Calculated properties

According to DFT-PBEsol, a (11-20)-oriented surface of CuPt-type AlInP2 (t_film = 8.0 Å) has a calculated electronic band gap of 1.38 eV. When Al0.5In0.5P (alloy, F-43m) is measured, the smallest direct gap is 2.61 eV (film, 6e+17 carriers per cm³, p-type cladding layer in laser structure, photoreflectance).